kesterite CZTSe (I-4, #82), [100]–[001] shear strain: +3%
functional: PET-OMat-S (machine-learned potential)
E_strain: 2.244 meV per atom
shearing stress (τ): 1.001 GPa